Simulation summary

Na₂MgF₄ in Cmmm, #65 by r2SCAN meta-GGA => static permittivity 3.9
molybdenum ditelluride in R3m, #160 by HSE06+D3 => static permittivity 17.9 [expt.: MoTe2 (2H, P63/mmc): static permittivity 22.3 (in the basal plane, infrared reflectivity)]
LiMgAs in F-43m, #216 by r2SCAN+rVV10 => static permittivity 11.1
bismuth selenide in Cm, #8 by r2SCAN+rVV10 => static permittivity 311.2 [expt.: Bi2Se3 (R-3m): static permittivity 96 (in the basal plane, 298 K, from oscillator fit, free-carrier term separated, infrared reflectance)]
Te₂SeO₇ in P-1, #2 by r2SCAN+D4 => static permittivity 10.1
ordered AgBr₀.₅Cl₀.₅ in P4/mmm, #123 by r2SCAN meta-GGA => static permittivity 13.0
sulfur diiodide in P4₂nm, #102 by r2SCAN meta-GGA => static permittivity 64.1
KVOF4 in Pna21 by r2SCAN meta-GGA => static permittivity 5.9
Ca₂PdTiO₆ in P2₁/m, #11 by r2SCAN meta-GGA => static permittivity 55.6
IrSbTe in P2₁3, #198 by r2SCAN meta-GGA => static permittivity 23.4
cesium auride oxide in P6₃/mmc, #194 by r2SCAN meta-GGA => static permittivity 11.1
Ca₂TiO₄ in Pnma, #62 by r2SCAN meta-GGA => static permittivity 8.4
Mg2Os(CN)6 in P-31m by r2SCAN+rVV10 => static permittivity 6.3
TaNbO₅ in P-1, #2 by r2SCAN+D4 => static permittivity 34.3
NaZnP in P4/nmm, #129 by r2SCAN meta-GGA => static permittivity 15.7
RbLiPdAs₂ in Cmcm, #63 by r2SCAN meta-GGA => static permittivity 24.8
tellurium dioxide in P2₁/c, #14 by DFT (PBEsol) => static permittivity 21.6 [expt.: TeO2 (P41212): static permittivity 23.4 (single crystal, 298 K)]
Na4WO5 in P-1 by r2SCAN meta-GGA => static permittivity 12.1
apatite-type strontium chlorophosphate by r2SCAN+rVV10 => static permittivity 9.0
lithium thiocyanate in Pmmn, #59 by r2SCAN+rVV10 => static permittivity 8.7
BeP2N4 in Fd-3m by r2SCAN meta-GGA => static permittivity 10.5
Sr2LuNbO6 in P21/c by r2SCAN meta-GGA => static permittivity 31.5
ScOBr in P4/nmm by r2SCAN meta-GGA => static permittivity 31.2
CsCaLuF6 in F-43m by r2SCAN+rVV10 => static permittivity 6.2
zinc tetracyanonickelate in Cccm, #66 by r2SCAN meta-GGA => static permittivity 3.8
ordered K₀.₂Na₀.₈I₀.₈Cl₀.₂ in I4/m, #87 by r2SCAN+rVV10 => static permittivity 7.5
lithium tetrahydroberyllate in Pc, #7 by r2SCAN meta-GGA => static permittivity 6.6
Ba₂LuCuO₄ in P4/mmm, #123 by r2SCAN meta-GGA => static permittivity 29.7
NaAlSeS in Cc, #9 by r2SCAN+rVV10 => static permittivity 7.6
Rb₄Ta₃SbO₁₂ in R-3m, #166 by r2SCAN meta-GGA => static permittivity 47.1
NaPb2SbTe4 in Cmmm by r2SCAN+rVV10 => static permittivity 115.7
phosphorus triiodide in P6₃, #173 by r2SCAN+rVV10 => static permittivity 6.1 [expt.: static permittivity 3.66 (293 K)]